DFT results

| compound | functional | remark | shortest C–Ru bond length between adsorbate and surface [Å] | shortest O–Ru bond length between adsorbate and surface [Å] | shortest Si–Ru bond length between adsorbate and surface [Å] | shortest H–Ru bond length between adsorbate and surface [Å] | length of the longest C-C bond within the adsorbed species [Å] | largest C-O bond length inside the adsorbate [Å] |
|---|---|---|---|---|---|---|---|---|
| SiH2OC(CH3)(CHC(CH3)(O))/Ru(10-11) | rev-vdW-DF2 | some starts fell apart, so it may be short-lived | 2.16 | 2.13 | 2.39 | 1.76 | 1.52 | 1.41 |